DFT results

Cs$_3$KMg$_2$Cl$_8$ in P$\bar{3}$m1, No. 164 was studied in r²SCAN+rVV10, where its average net Bader charge per Cs atom equals 0.89 e, its average net Bader charge per K atom equals 0.84 e, its average net Bader charge per Mg atom equals 1.72 e and its average net Bader charge per Cl atom equals -0.87 e.
Within r²SCAN+U, Zr$_{11}$VO$_{24}$ in P1, No. 1 is found to have an average net Bader charge per Zr atom of 2.68 e, an average net Bader charge per V atom of 2.20 e and an average net Bader charge per O atom of -1.32 e.
V2Fe3Al3 in Immm was studied in r2SCAN meta-GGA, where its average net Bader charge per V atom equals 0.44 e, its average net Bader charge per Fe atom equals -1.51 e and its average net Bader charge per Al atom equals 1.22 e.
Within r²SCAN+U, MgV(CO$_3$)$_2$ in R$\bar{3}$, No. 148 is found to have an average net Bader charge per Mg atom of 1.78 e, an average net Bader charge per V atom of 1.59 e, an average net Bader charge per C atom of 2.39 e and an average net Bader charge per O atom of -1.36 e.
Ba$_2$As$_6$O$_{11}$ in P1, No. 1 was studied in r2SCAN meta-GGA, where its average net Bader charge per Ba atom equals 1.69 e, its average net Bader charge per As atom equals 1.73 e and its average net Bader charge per O atom equals -1.25 e.
Within r2SCAN meta-GGA, Tm$_3$AuO$_6$ in P$\bar{1}$, No. 2 is found to have an average net Bader charge per Tm atom of 2.20 e, an average net Bader charge per Au atom of 1.13 e and an average net Bader charge per O atom of -1.29 e.
KNa$_3$Zn$_2$Ge$_2$ in Pm, No. 6 was studied in r2SCAN meta-GGA, where its average net Bader charge per K atom equals 0.70 e, its average net Bader charge per Na atom equals 0.79 e, its average net Bader charge per Zn atom equals -0.19 e and its average net Bader charge per Ge atom equals -1.36 e.
Nb$_4$Mo$_3$Rh in Pmmm, No. 47 was studied in r2SCAN meta-GGA, where its average net Bader charge per Nb atom equals 0.75 e, its average net Bader charge per Mo atom equals -0.56 e and its average net Bader charge per Rh atom equals -1.33 e.
Rb$_2$UTaO$_6$ in Fm$\bar{3}$m, No. 225 was studied in r²SCAN+U, where its average net Bader charge per Rb atom equals 0.83 e, its average net Bader charge per U atom equals 2.85 e, its average net Bader charge per Ta atom equals 3.02 e and its average net Bader charge per O atom equals -1.26 e.
Within r2SCAN meta-GGA, BaCu2ZrS4 in I222 is found to have an average net Bader charge per Ba atom of 1.54 e, an average net Bader charge per Cu atom of 0.39 e, an average net Bader charge per Zr atom of 2.08 e and an average net Bader charge per S atom of -1.10 e.
Cr$_5$B$_3$ in I4/mcm, No. 140 was studied in r2SCAN meta-GGA, where its average net Bader charge per Cr atom equals 0.68 e and its average net Bader charge per B atom equals -1.13 e.
Within r2SCAN meta-GGA, orthorhombic TiNiSi in Pnma is found to have an average net Bader charge per Ti atom of 1.41 e, an average net Bader charge per Ni atom of -0.71 e and an average net Bader charge per Si atom of -0.71 e.
YRuB$_4$ in Pbam, No. 55 was studied in r2SCAN meta-GGA, where its average net Bader charge per Y atom equals 1.81 e, its average net Bader charge per Ru atom equals 0.03 e and its average net Bader charge per B atom equals -0.46 e.
Within r²SCAN+rVV10, KHgScCl$_6$ in P$\bar{3}$1c, No. 163 is found to have an average net Bader charge per K atom of 0.88 e, an average net Bader charge per Hg atom of 0.98 e, an average net Bader charge per Sc atom of 2.03 e and an average net Bader charge per Cl atom of -0.65 e.
Within r²SCAN+U, NiPdTeO$_6$ in P4$_2$nm, No. 102 is found to have an average net Bader charge per Ni atom of 1.44 e, an average net Bader charge per Pd atom of 1.59 e, an average net Bader charge per Te atom of 3.38 e and an average net Bader charge per O atom of -1.07 e.
Within r2SCAN meta-GGA, Ba$_4$HfNb$_9$O$_{18}$ in P4/mmm, No. 123 is found to have an average net Bader charge per Ba atom of 1.59 e, an average net Bader charge per Hf atom of 2.66 e, an average net Bader charge per Nb atom of 1.67 e and an average net Bader charge per O atom of -1.34 e.
Cs$_2$TlSn$_2$Br$_7$ in I4/mmm, No. 139 was studied in r²SCAN+rVV10, where its average net Bader charge per Cs atom equals 0.87 e, its average net Bader charge per Tl atom equals 0.81 e, its average net Bader charge per Sn atom equals 1.17 e and its average net Bader charge per Br atom equals -0.70 e.
Within r²SCAN+rVV10, CsLuFeS$_3$ in Cmcm, No. 63 is found to have an average net Bader charge per Cs atom of 0.82 e, an average net Bader charge per Lu atom of 1.95 e, an average net Bader charge per Fe atom of 0.97 e and an average net Bader charge per S atom of -1.25 e.
Pr$_2$ZrS$_5$ in Pnma, No. 62 was studied in r2SCAN meta-GGA, where its average net Bader charge per Pr atom equals 1.97 e, its average net Bader charge per Zr atom equals 2.20 e and its average net Bader charge per S atom equals -1.23 e.
Cs$_4$MnBr$_6$ in R$\bar{3}$c, No. 167 was studied in r²SCAN+U+rVV10, where its average net Bader charge per Cs atom equals 0.84 e, its average net Bader charge per Mn atom equals 1.36 e and its average net Bader charge per Br atom equals -0.79 e.
Within r2SCAN meta-GGA, Sr$_3$In$_3$Ga$_8$ in Immm, No. 71 is found to have an average net Bader charge per Sr atom of 1.34 e, an average net Bader charge per In atom of -0.21 e and an average net Bader charge per Ga atom of -0.43 e.
Within r²SCAN+rVV10, Rb2Ge2S5 in C2/c is found to have an average net Bader charge per Rb atom of 0.84 e, an average net Bader charge per Ge atom of 1.42 e and an average net Bader charge per S atom of -0.91 e.
Y2PdZn in P4/mmm was studied in r2SCAN meta-GGA, where its average net Bader charge per Y atom equals 1.56 e, its average net Bader charge per Pd atom equals -1.78 e and its average net Bader charge per Zn atom equals -1.35 e.
Pd$_2$Au$_3$In$_2$ in C2/m, No. 12 was studied in r2SCAN meta-GGA, where its average net Bader charge per Pd atom equals -0.24 e, its average net Bader charge per Au atom equals -0.41 e and its average net Bader charge per In atom equals 0.85 e.
GaSb3(PO4)6 in R3 was studied in r2SCAN meta-GGA, where its average net Bader charge per Ga atom equals 2.19 e, its average net Bader charge per Sb atom equals 3.29 e, its average net Bader charge per P atom equals 3.91 e and its average net Bader charge per O atom equals -1.48 e.
Within r2SCAN meta-GGA, MoPd$_{14}$Cu in P4/mmm, No. 123 is found to have an average net Bader charge per Mo atom of 1.13 e, an average net Bader charge per Pd atom of -0.10 e and an average net Bader charge per Cu atom of 0.32 e.
Ba$_3$Bi$_2$ in P$\bar{3}$m1, No. 164 was studied in r²SCAN+rVV10, where its average net Bader charge per Ba atom equals 1.24 e and its average net Bader charge per Bi atom equals -1.86 e.
Within r2SCAN meta-GGA, V in Fd$\bar{3}$m, No. 227 is found to have an average net Bader charge per V atom of 0.00 e.
La3IrGa in P-1 was studied in r2SCAN meta-GGA, where its average net Bader charge per La atom equals 1.12 e, its average net Bader charge per Ir atom equals -1.90 e and its average net Bader charge per Ga atom equals -1.45 e.
Hf$_2$Ti$_2$N$_3$ in C2/m, No. 12 was studied in r2SCAN meta-GGA, where its average net Bader charge per Hf atom equals 1.71 e, its average net Bader charge per Ti atom equals 1.24 e and its average net Bader charge per N atom equals -1.97 e.
Within r2SCAN meta-GGA, LuHfH$_4$ in P4/mmm, No. 123 is found to have an average net Bader charge per Lu atom of 1.65 e, an average net Bader charge per Hf atom of 1.61 e and an average net Bader charge per H atom of -0.81 e.
CsPbAsS$_4$ in P2$_1$, No. 4 was studied in r²SCAN+rVV10, where its average net Bader charge per Cs atom equals 0.84 e, its average net Bader charge per Pb atom equals 1.14 e, its average net Bader charge per As atom equals 1.20 e and its average net Bader charge per S atom equals -0.79 e.